Calculated properties

Task: estimate the PBEsol+DMFT result for the Pd2P (111) surface [Fm-3m, cubic] (9.8-Å-thick slab).
Answer: max. long-lived d moment (PM state) 0.025 μ_B, largest instantaneous d-electron local moment 0.808 μ_B and quasi-particle mass in units of the bare band mass 1.038

Task: estimate the PBEsol+DMFT result for Sr2CrTaO6 [I4/m] (remark: not the ground state).
Answer: max. long-lived d moment (PM state) 2.890 μ_B and largest instantaneous d-electron local moment 3.039 μ_B

Q: What does PBEsol+DMFT give for Mg4ZrNb3N8 [R-3m, rhombohedral]?
A: The max. long-lived d moment (PM state) is 0.112 μ_B and the largest instantaneous d-electron local moment is 1.555 μ_B.

Task: estimate the PBEsol+DMFT result for Na2CrF4 [P21/c, monoclinic].
Answer: max. long-lived d moment (PM state) 3.923 μ_B and largest instantaneous d-electron local moment 3.951 μ_B

Q: What does PBEsol+DMFT give for neutral V_Si in Fe6BSi2 [P31m, trigonal] (27 atoms per supercell)?
A: The max. long-lived d moment (PM state) is 1.871 μ_B and the largest instantaneous d-electron local moment is 2.381 μ_B.

Q: What does PBEsol+DMFT give for N_C (next to 3 Mo and 1 Si) in MoSi2C3 [P63mc, hexagonal] (site fraction 1/24)?
A: The max. long-lived d moment (PM state) is 0.188 μ_B and the largest instantaneous d-electron local moment is 1.772 μ_B.

Task: estimate the PBEsol+DMFT result for the CrMn2C (110) surface [Cmcm, orthorhombic] (7.6-Å-thick slab).
Answer: max. long-lived d moment (PM state) 3.507 μ_B and largest instantaneous d-electron local moment 3.677 μ_B

Task: estimate the PBEsol+DMFT result for MgCr5Te8 [F-43m, cubic].
Answer: max. long-lived d moment (PM state) 4.455 μ_B and largest instantaneous d-electron local moment 4.526 μ_B

Task: estimate the PBEsol+DMFT result for ScFe6Sn6 [P6/mmm, hexagonal].
Answer: max. long-lived d moment (PM state) 1.445 μ_B and largest instantaneous d-electron local moment 2.135 μ_B

Task: estimate the PBEsol+DMFT result for VNi2Al [Fm-3m, cubic].
Answer: max. long-lived d moment (PM state) 0.489 μ_B and largest instantaneous d-electron local moment 1.954 μ_B

Q: What does PBEsol+DMFT give for neutral Vac_V (site 3 of 5) in V12CuGe3 [Pmmm, orthorhombic] (32 atoms per supercell)?
A: The max. long-lived d moment (PM state) is 0.728 μ_B and the largest instantaneous d-electron local moment is 2.096 μ_B.

Task: estimate the PBEsol+DMFT result for Fe3Si4 [C2/m].
Answer: max. long-lived d moment (PM state) 0.500 μ_B, largest instantaneous d-electron local moment 1.717 μ_B and quasi-particle mass in units of the bare band mass 1.525

Q: What does PBEsol+DMFT give for VNi3Se4 [P-43m, cubic]?
A: The max. long-lived d moment (PM state) is 0.270 μ_B and the largest instantaneous d-electron local moment is 1.833 μ_B.

Q: What does PBEsol+DMFT give for Mn4Al3Zn [I4/mmm, tetragonal]?
A: The max. long-lived d moment (PM state) is 2.696 μ_B and the largest instantaneous d-electron local moment is 3.058 μ_B.

Task: estimate the PBEsol+DMFT result for B2 cobalt monoaluminide [Pm-3m, cubic].
Answer: max. long-lived d moment (PM state) 0.141 μ_B and largest instantaneous d-electron local moment 1.312 μ_B

Q: What does PBEsol+DMFT give for a thin (10-11)-oriented layer of AlB2 (aluminium diboride) (thickness ~10 Å, Ti replacing the outermost Al atoms)?
A: The max. long-lived d moment (PM state) is 0.211 μ_B, the largest instantaneous d-electron local moment is 1.548 μ_B and the quasi-particle mass in units of the bare band mass is 1.148.

Task: estimate the PBEsol+DMFT result for the LiRuO3 (11-20) surface [R-3c, rhombohedral] (10.1-Å-thick slab).
Answer: max. long-lived d moment (PM state) 0.518 μ_B, largest instantaneous d-electron local moment 1.718 μ_B and quasi-particle mass in units of the bare band mass 1.396

Q: What does PBEsol+DMFT give for A15 Cr3Pt [Pm-3n]?
A: The max. long-lived d moment (PM state) is 0.625 μ_B and the largest instantaneous d-electron local moment is 2.150 μ_B.

Task: estimate the PBEsol+DMFT result for CaTiSeO6 [P312, trigonal].
Answer: max. long-lived d moment (PM state) 0.038 μ_B and largest instantaneous d-electron local moment 1.147 μ_B

Q: What does PBEsol+DMFT give for Cu_Ti in layered perovskite distrontium titanate (site fraction 1/5)?
A: The max. long-lived d moment (PM state) is 0.454 μ_B and the largest instantaneous d-electron local moment is 0.967 μ_B.

Q: What does PBEsol+DMFT give for Mn substituting for Co in Sr2CoTeO6 [P21/c] (1 in 4)?
A: The max. long-lived d moment (PM state) is 4.761 μ_B and the largest instantaneous d-electron local moment is 4.785 μ_B.

Task: estimate the PBEsol+DMFT result for Cr substituting for Ti in half-Heusler TiPtGe [F-43m] (25% Cr).
Answer: max. long-lived d moment (PM state) 2.945 μ_B and largest instantaneous d-electron local moment 3.378 μ_B

Q: What does PBEsol+DMFT give for Fe_Mn in Na2MnGeO4 [Pc, monoclinic] (site fraction 1/4)?
A: The max. long-lived d moment (PM state) is 4.827 μ_B and the largest instantaneous d-electron local moment is 4.844 μ_B.

Q: What does PBEsol+DMFT give for the Co3Pt2NiSi3 (11-20) surface [P3m1, trigonal] (3.8-Å-thick slab)?
A: The max. long-lived d moment (PM state) is 1.055 μ_B, the largest instantaneous d-electron local moment is 1.630 μ_B and the quasi-particle mass in units of the bare band mass is 2.848.

Task: estimate the PBEsol+DMFT result for SrMn2Sb2 [P-3m1, trigonal].
Answer: max. long-lived d moment (PM state) 4.743 μ_B and largest instantaneous d-electron local moment 4.771 μ_B

Task: estimate the PBEsol+DMFT result for neutral V_Ti (next to 12 Fe and 4 Ti) in Ti3Fe8Al [P3m1, trigonal] (36 atoms per supercell).
Answer: max. long-lived d moment (PM state) 0.997 μ_B and largest instantaneous d-electron local moment 2.034 μ_B

Task: estimate the PBEsol+DMFT result for Mn_Cr in LaCr2Si2C [P4/mmm, tetragonal] (site fraction 1/8).
Answer: max. long-lived d moment (PM state) 0.934 μ_B and largest instantaneous d-electron local moment 2.064 μ_B

Q: What does PBEsol+DMFT give for neutral Mg_Co in tetragonal dimagnesium cobalt pentahydride (32 atoms per supercell)?
A: The max. long-lived d moment (PM state) is 0.077 μ_B and the largest instantaneous d-electron local moment is 1.113 μ_B.

Task: estimate the PBEsol+DMFT result for Cu2GaFeS4 [C2, monoclinic].
Answer: max. long-lived d moment (PM state) 3.227 μ_B and largest instantaneous d-electron local moment 3.328 μ_B

Task: estimate the PBEsol+DMFT result for Ti6PdSb [Pm-3, cubic].
Answer: max. long-lived d moment (PM state) 0.182 μ_B and largest instantaneous d-electron local moment 1.678 μ_B

Task: estimate the PBEsol+DMFT result for MgY2Ni9 [R3m, rhombohedral].
Answer: max. long-lived d moment (PM state) 0.169 μ_B, largest instantaneous d-electron local moment 1.013 μ_B and quasi-particle mass in units of the bare band mass 1.688

Task: estimate the PBEsol+DMFT result for VNiGa [P-6m2, hexagonal].
Answer: max. long-lived d moment (PM state) 0.687 μ_B, largest instantaneous d-electron local moment 2.054 μ_B and quasi-particle mass in units of the bare band mass 1.613